Computed values

transition-state theory on optB88-vdW//r²SCAN+rVV10 (no better than guessing on published processes) run on bare Mo(110) versus amorphous Si3N4 with 4.3 NH2 and 4.3 NH per nm², initial uptake of (diisopropylamino)silane after the inhibitor (dimethylamino)trimethylsilane (100 Pa; a layer with a one-molecule gap in each cell wherever it stays), precursor at 10 Pa (remark: r2SCAN+rVV10 missed its lab check on sticking probabilities; first steps on ideal surfaces, not a film's selectivity; one patch of a glass that a learned potential made; the slab has a lower form; this approach missed its lab check on selectivity; uptake on Mo(110) may be too high; uptake on Si3N4 may be too low) finished: lg of the substrate-to-substrate uptake rate ratio, Mo(110) divided by Si3N4, T = 150 °C = 11.4, lg of the substrate-to-substrate uptake rate ratio, Mo(110) divided by Si3N4, T = 250 °C = 10.4, lg of the substrate-to-substrate uptake rate ratio, Mo(110) divided by Si3N4, T = 350 °C = 9.8
r²SCAN+rVV10//rev-vdW-DF2 run on surface decomposition of AlCl2F* to AlClF* + Cl* on the Al termination of Al3Ta(110) (remark: the same calculation in rev-vdW-DF2 missed its lab check) finished: E_a from the adsorbed reactant = 0.73 eV, transition-state energy relative to the gas-phase reactant = -1.85 eV
r²SCAN+rVV10 with PBEsol's Born charges and ε∞ run on perovskite SrTiO3 with 2 Al substituting for Ti and 1 O vacancy per 4 formula units, lowest arrangement found, stress-free, space group P4/mmm, pseudocubic axes a ≤ b ≤ c, single domain at 0 K and fixed strain (remark: this method missed its lab check; omits the quantum motion that keeps real SrTiO3 non-polar) finished: differential permittivity along c averaged over fields from −1 to +1 MV/cm = 66.6, P_c(E_c = 1 MV/cm) − P_c(0) for a field along c = 5.81 μC/cm2, charged energy density for a c-axis field of 1 MV/cm = 2.81 J/cm³
ωB97X-D3(BJ) run on gaseous MoOClBr⁺, doublet, cation of: bromochlorooxomolybdenum finished: Hirshfeld charge on Mo = 1.00 e, Hirshfeld charge on O = -0.15 e, Hirshfeld charge on Cl = 0.04 e, Hirshfeld charge on Br = 0.12 e, integrated spin density on the Mo atom (Hirshfeld partitioning) = 0.91, integrated spin density on the O atom (Hirshfeld partitioning) = -0.03
DFT (PBEsol) run on Cl at an Al site of the [1-10] Σ9 (221) symmetric tilt grain boundary in RuAl with the CsCl structure, solute concentration at the boundary of 1 atom/0.80 nm² (remark: not checked against measurements) finished: Δ(2γ_int) per solute atom in the Rice-Wang model, solute in the as-cleaved position (negative = embrittling) = -2.45 eV
transition-state theory on r²SCAN+rVV10 run on otherwise hydrogen-covered silicon (001)-(2×1) surface, reaction P(SiH3)3(g) → P(SiH3)2* + SiH3* (dissociative adsorption) at the two atoms of one dimer (bare Si and bare Si), 2.36 nm² supercell (remark: this method missed its lab check on barriers) finished: lg(r/s⁻¹) per free surface site, gas → TS, 1 Torr, 1000 °C = 4.4, base-10 logarithm of the rate constant (s⁻¹) at 400 °C, with the adsorbed state as the initial state = 11.0, base-10 logarithm of the rate constant (s⁻¹) at 600 °C, with the adsorbed state as the initial state = 11.4, base-10 logarithm of the rate constant (s⁻¹) at 800 °C, with the adsorbed state as the initial state = 11.7, base-10 logarithm of the rate constant (s⁻¹) at 1000 °C, with the adsorbed state as the initial state = 11.9
transition-state theory on ωB97M-V//r²SCAN+rVV10 run on non-crystalline SiO2 with 4.1 surface OH groups per square nanometer, reaction O-H* + Si2H6 → O-SiH3* + SiH4, supercell area 1.45 nm², p_gas = 10 Pa (remark: r2SCAN+rVV10 missed its lab check on sticking probabilities; a higher saddle may lie on the way; an unconfirmed saddle; one patch of a glass that a learned potential made; the slab has a lower form; with estimated vibrations) finished: log10(r_net / s⁻¹) per site at 150 °C, competing reactions neglected = -16.6, log10(r_net / s⁻¹) per site at 250 °C, competing reactions neglected = -13.4, log10(r_net / s⁻¹) per site at 350 °C, competing reactions neglected = -11.2, log10(r_net / s⁻¹) per site at 450 °C, competing reactions neglected = -9.5
r2SCAN meta-GGA run on amorphous InGaZnO4, O atom (bonded to 1 In and 3 Zn; 2.66 Å from the defect) at an O vacancy holding one H (charge +1; as H on metal; the missing O was bonded to 1 In and 3 Zn; nearest metals Zn at 1.9 Å, Zn at 2.0 Å, In at 2.0 Å, Zn at 2.8 Å and Zn at 3.3 Å) (remark: such values missed their lab check; a learned potential made the glass; includes a lasting rearrangement of the glass) finished: nuclear quadrupole coupling constant C_Q of ¹⁷O = 3.69 MHz, EFG asymmetry parameter η = 0.46
rev-vdW-DF2 run on aluminum–ligand bond scission Al(CH3CH(CH2)CH3)Cl2* → AlCl2* + CH3CH(CH2)CH3* on Al/Sc-terminated Al3Sc(111) (remark: this method missed its lab check) finished: E_a from the adsorbed reactant = 0.90 eV, transition-state energy relative to the gas-phase reactant = -1.02 eV
PBEsol on rescaled r²SCAN geometries run on aluminum in Fm-3m, isolated [100] nanowire with a diameter of 0.87 nm, made, 15 atoms/cell (remark: this method missed its lab check on elements' work functions) finished: Φ = 4.25 eV
LAK on r²SCAN geometries run on amorphous In-Ga-Zn oxide (In:Ga:Zn = 1:2:1), Ga atom (bonded to 5 O; to 4 O without the defect; 2.21 Å from the defect) at interstitial H (charge -1; as H on metal; nearest metals Zn at 1.6 Å, In at 2.2 Å, Ga at 2.2 Å, Ga at 3.3 Å and Zn at 3.6 Å) (remark: such values missed their lab check; a learned potential made the glass; usually not the lowest form at this charge; includes a lasting rearrangement of the glass) finished: gallium-71 quadrupolar coupling C_Q = -22.7 MHz
transition-state theory on RPBE with r²SCAN+rVV10's prefactor run on isolated Pt adatom at a close-packed step edge of Mo(110) (remark: the same calculation in r2SCAN+rVV10 missed its lab check on barriers) finished: hopping rate per path for step descent at 25 °C = 320 s⁻¹, hopping rate per path for step descent at 100 °C = 27000 s⁻¹, hopping rate per path for step descent at 250 °C = 4.1e+06 s⁻¹, hopping rate per path for step descent at 400 °C = 6.8e+07 s⁻¹